formula, symmetry, case, method, remark, result
(11-20)-oriented FeNi6 surface, No. 148, 9.8 Å thick layer, r2SCAN meta-GGA, -, electronic DOS in a window of about ±0.2 eV centered on the Fermi energy 0.994 states/eV per atom; electron spin polarization in an energy window around E_F -69.90 %; largest local spin magnetic moment μ_spin 3.213 μB
FeRh4AuGa2, P4/mmm, "neutral Fe-on-Ga antisite (next to 4 Fe and 8 Rh), 32-atom cell", HSE06 hybrid DFT, -, electronic DOS in a window of about ±0.4 eV centered on the Fermi energy 0.347 states/eV per atom; electron spin polarization in an energy window around E_F -27.76 %; total magnetization of the cell 26.6 μB; largest local spin magnetic moment μ_spin 3.650 μB
Zr6N5O, No. 12, -, MACE-MPA-0 (machine-learned potential), -, bulk modulus B 230 GPa
(110)-oriented monoclinic zirconia surface, -, 3.6 Å thick layer, HSE06 hybrid DFT, -, avg. NN distance r_NN 1.978 angstrom; film thickness t from the outermost nuclear positions 2.080 angstrom; closest atom–atom distance 1.900 angstrom
Y3Pt2Ni, No. 11, -, r2SCAN meta-GGA, -, lattice parameter along the a axis 5.547 angstrom; unit-cell edge length b 4.350 angstrom; unit-cell parameter c 10.79 angstrom
potassium manganese chloride (KMnCl3), No. 127, -, TPSS, not the ground state, computed band gap E_g 1.55 eV
Ti3In, Fm-3m, -, HSE06 hybrid DFT, -, electronic DOS in a window of about ±0.2 eV centered on the Fermi energy 0.512 states/eV per atom; electron spin polarization in an energy window around E_F -11.35 %; largest local spin magnetic moment μ_spin 1.699 μB
InRhCu10, No. 8, -, r2SCAN meta-GGA, -, electronic DOS in a window of about ±0.4 eV centered on the Fermi energy 0.340 states/eV per atom; formation energy referenced to the Amm2 phases of RhCu5 and InCu5 -48.98 meV per atom
Ti5Si3O, P63/mcm, "neutral Si vacancy, 36-atom cell, from the pure elements", MACE-MPA-0 (machine-learned potential), -, defect formation enthalpy ΔH_f 3.14 eV
(110)-oriented L21 Rh2CuSn surface, -, 6.5 Å thick layer, r2SCAN meta-GGA, -, electronic DOS in a window of about ±0.2 eV centered on the Fermi energy 0.822 states/eV per atom
spinel GeCu2O4, I41/amd, "Nb substituting for Cu, 1 in 8", DFT (PBEsol), doubtful: it relaxed to a cell whose proportions differ from the given one's by over 8%, total magnetization of the cell 0.355 μB; largest local spin magnetic moment μ_spin 0.555 μB
HfZr2SSe5, No. 156, "As-on-Se substitution (site 3 of 5), 1 of 20 replaced", HSE06+D3(BJ), doubtful, computed largest E_g near the Fermi energy 0.635 eV; total magnetization of the cell 0.000 μB; largest local spin magnetic moment μ_spin 0.000 μB
BiInSb2Te6, -, 2D form, LDA (VWN), -, computed largest E_g near the Fermi energy 0.219 eV; computed occupied-unoccupied gap 0.219 eV
(110)-oriented Ta2Ru surface, No. 123, 6.7 Å thick layer, r2SCAN meta-GGA, -, WF 4.56 eV
(010)-oriented MgY2HfO6 surface, No. 14, 5.7 Å thick layer, DFT (PBEsol), -, computed band gap E_g 3.19 eV
(110)-oriented Ti2Mo2Ru surface, No. 139, 4.4 Å thick layer, HSE06 hybrid DFT, -, WF 4.44 eV
In5GaAs3Sb3, No. 156, -, SCAN, -, computed occupied-unoccupied gap 0.000 eV
Ti4VGe3, I4/mcm, "(101) surface, 11.1 Å film", HSE06 hybrid DFT, doubtful: it includes the strain energy of another functional's geometry, surface energy γ 2.06 J m-2
Ir7Rh2, P-31m, -, PET-MAD-S 1.6 (machine-learned potential), without LO-TO splitting, highest phonon wavenumber at q = 0 (without LO–TO splitting) 195 cm-1
(311)-oriented L12 VPt3 surface, -, 5.8 Å thick layer, DFT (PBEsol), -, surface energy γ 2.44 J m-2
Sn2Ge5C, No. 6, -, DFT (PBEsol), -, ΔE_f 0.35 eV atom⁻¹
Ba4Ag3Ga, No. 25, "neutral Ba vacancy (next to 3 Ag and 4 Ga), 32-atom supercell, referenced to the pure elements", SevenNet-0 (machine-learned potential), -, defect formation enthalpy ΔH_f 1.71 eV
Co7Ge4, No. 187, -, TM, -, electronic DOS in a window of about ±0.4 eV centered on the Fermi energy 1.034 states/eV per atom; electron spin polarization in an energy window around E_F -27.33 %; largest local spin magnetic moment μ_spin 1.111 μB
In2CdGa5Se6S2, No. 8, two solute atoms far from each other, SCAN+rVV10, doubtful: it includes the strain energy of another functional's geometry, energy of the pair relative to the two isolated defects 0.122 eV
HfPdIn, P31m, "Pb substituting for In, 1 in 9", r2SCAN meta-GGA, -, ΔE_sub 0.77 eV
Cu3NiAl4, No. 123, -, MS-B86bl, -, ΔE_f -0.36 eV atom⁻¹
TiPtCu4, No. 216, "Hf-on-Ti substitution, 1 of 4 replaced", DFT-LDA, -, electronic DOS in a window of about ±0.4 eV centered on the Fermi energy 0.485 states/eV per atom
Sc4SeS3, No. 65, -, HSE12s, -, electronic DOS in a window of about ±0.4 eV centered on the Fermi energy 0.380 states/eV per atom
Cd7ZnSe5Te3, No. 156, "neutral Cd vacancy (site 5 of 7), 48-atom supercell", r2SCAN meta-GGA, "doubtful: the moment doesn't fit the electron count, so bands are partly filled on this k-mesh", total magnetization of the cell 0.667 μB; largest local spin magnetic moment μ_spin 0.092 μB
BaZrO3, I4/mcm, "Bi substituting for Zr, 1 in 8", HSE06 hybrid DFT, -, ΔE_sub 9.13 eV
La3LuO6, Cm, -, PBEsol+D3(BJ), -, computed band gap E_g 3.82 eV
AuAgCuIn3, No. 12, "neutral Au-on-Ag antisite defect, 36-atom supercell", r2SCAN meta-GGA, -, average outward relaxation of the first-neighbor shell around the defect -0.002 angstrom; largest displacement magnitude among host-lattice atoms 0.043 angstrom